First-principles data

CCSD(T)//ωB97X-D3(BJ) predicts that gaseous Rh(dmae) (name: (2-dimethylaminoethoxo)rhodium) (remark: not checked against measurements; a ground state's spin is unsure) has a vertical ionization energy of 6.43 eV, an adiabatic ionisation potential (AIP) of 6.18 eV, an adiabatic electron affinity (EA_a) of 0.49 eV and a vertical detachment energy of the anion of 0.69 eV. r2SCAN on HSE06 geometries predicts that a substitutional Be atom in diamond (C) (q = -1, S = 1/2, approximately C_3v symmetry) has a total spin population on the Be atoms of 0.10 electrons and a total spin population on the C atoms of 0.90 electrons. HSE06 on r2SCAN geometries predicts that an O atom (bonded to 1 In and 3 Zn; 2.70 Å from the defect) at an O vacancy holding one H (charge -1; as H on metal; the missing O was bonded to 2 In and 2 Zn; nearest metals Zn at 1.9 Å, In at 2.1 Å, In at 2.3 Å, Zn at 2.7 Å and Zn at 3.2 Å) in amorphous InZnO_x (In/Zn = 1/2) (remark: such values missed their lab check; a learned potential made the glass; it may ionize in a larger cell; metals trap two of the electrons, and in HSE06 such forms are almost never as stable as charge +1) has a ¹⁷O quadrupolar coupling constant C_Q of -1.49 MHz. r2SCAN + T-matrix and Boltzmann transport gives In-site As in ZnInGaO4 (R3m, #160) (modeled as ordered, q = +2 defects at 1E20/cm³, no phonon scattering by electrons or holes) (remark: this method missed its lab check on dopants that give free carriers; the defect's scattering is probably a little low; the real, disordered material conducts heat much less well) a phonon thermal conductivity parallel to the c-axis at T = 300 K of 15.2 W/(m·K).